DFT results

amorphous In-Ga mixed oxide with a molar In-to-Ga ratio of 1:1, O atom (bonded to 2 In and 2 Ga; 2.73 Å from the defect) at an O vacancy holding one H (charge -1; as H on metal; the missing O was bonded to 3 In and 1 Ga; nearest metals In at 2.0 Å, Ga at 2.1 Å, In at 2.2 Å, In at 2.4 Å and Ga at 3.2 Å) by r2SCAN meta-GGA (remark: such values missed their lab check; a learned potential made the glass; it may ionize in a larger cell; metals trap two of the electrons, and in HSE06 such forms are almost never as stable as charge +1) → oxygen-17 quadrupolar coupling C_Q -1.86 MHz, quadrupole asymmetry parameter η 0.75
amorphous InGaZnO4 of low density (5.53 g/cm³), O atom (bonded to 2 In and 1 Zn; to 1 In, 1 Ga and 1 Zn without the defect; 1.57 Å from the defect) at an O vacancy (charge +2; the missing O was bonded to 3 In and 1 Ga; nearest metals In at 1.7 Å, Ga at 2.5 Å, In at 2.5 Å, In at 2.6 Å and Zn at 3.0 Å) by LAK on r2SCAN geometries (remark: such values missed their lab check; a learned potential made the glass; includes a lasting rearrangement of the glass) → oxygen-17 quadrupolar coupling C_Q 4.78 MHz
amorphous In-Ga-Zn oxide (In:Ga:Zn = 10:1:1), O atom (bonded to 4 In at 2.17 to 2.28 Å), defect-free, quenched sample 1 by r2SCAN with semicore states (remark: such values missed their lab check; a learned potential made the glass) → oxygen-17 quadrupolar coupling C_Q -1.34 MHz
amorphous In-Ga-Zn oxide (In:Ga:Zn = 3:1:2), O atom (bonded to 1 In and 3 Zn; 3.10 Å from the defect) at an O vacancy (charge 0; the missing O was bonded to 1 In, 1 Ga and 2 Zn; nearest metals Ga at 1.7 Å, In at 1.9 Å, Zn at 2.4 Å, Zn at 2.9 Å and Zn at 2.9 Å) by HSE06 on r2SCAN geometries (remark: such values missed their lab check; a learned potential made the glass; includes a lasting rearrangement of the glass) → oxygen-17 quadrupolar coupling C_Q -2.07 MHz